Computed values

We ran HSE06 + one-dimensional multiphonon theory on Pd on Hf's site in monoclinic HfO2 (space group P21/c) (net spin 1 μB at charge -1 and 0 μB at charge -2, in a metastable form at charge -1) (remark: the carrier changes its orbital on the way; the host also self-traps holes; from an extrapolated curve; other routes probably dominate; near or past the s-wave limit, so it only shows fast capture; such values missed their lab check badly, and real capture can be far faster) and found that its direct multiphonon capture cross-section at 300 K (hole capture at charge -2) is 5e-15 cm², its direct multiphonon capture cross-section at 450 K (hole capture at charge -2) is 9e-15 cm², its direct multiphonon capture coefficient at 300 K (hole capture at charge -2) is 3.3e-08 cm³/s and its activation energy of the capture cross-section near 300 K (hole capture at charge -2) is 0.03 eV.
We ran HSE06 + one-dimensional multiphonon theory on the Sr_La defect in hexagonal La2O3 (net spin 1 μB at charge 0 and 0 μB at charge -1) (remark: the same atoms are lower as another defect; the host also self-traps holes; from an extrapolated curve; other routes probably dominate; such values missed their lab check badly, and real capture can be far faster) and found that its direct multiphonon capture cross-section at 300 K (hole capture at charge -1) is 1e-15 cm², its direct multiphonon capture cross-section at 150 K (hole capture at charge -1) is 7.7e-16 cm², its direct multiphonon capture cross-section at 450 K (hole capture at charge -1) is 1.1e-15 cm², its direct multiphonon capture coefficient at 300 K (hole capture at charge -1) is 7.9e-09 cm³/s and its activation energy of the capture cross-section near 300 K (hole capture at charge -1) is 0.01 eV.
We ran HSE06 + one-dimensional multiphonon theory on vanadium (V, which isn't a vacancy) on Al's site in rhombohedral LaAlO3 (space group R-3c) (net spin 0 μB at charge +2 and 1 μB at charge +1) (remark: the carrier changes its orbital on the way; depends on where the coupling is taken; such values missed their lab check badly, and real capture can be far faster) and found that its direct multiphonon capture cross-section at 300 K (hole capture at charge +1) is 1.1e-20 cm², its direct multiphonon capture cross-section at 150 K (hole capture at charge +1) is 2.2e-21 cm², its direct multiphonon capture cross-section at 450 K (hole capture at charge +1) is 3e-20 cm², its direct multiphonon capture coefficient at 300 K (hole capture at charge +1) is 7.7e-14 cm³/s and its activation energy of the capture cross-section near 300 K (hole capture at charge +1) is 0.06 eV.
We ran r²SCAN + one-dimensional multiphonon theory with HSE06 coupling on the H_i defect in 2H-WS2 (net spin 0 μB at charge +1 and 1 μB at charge 0, in a metastable form at charge +1) (remark: one vibration describes it poorly; from an extrapolated curve; near or past the s-wave limit, so it only shows fast capture; such values missed their lab check badly, and real capture can be far faster) and found that its direct multiphonon capture cross-section at 300 K (electron capture at charge +1) is 1.1e-13 cm².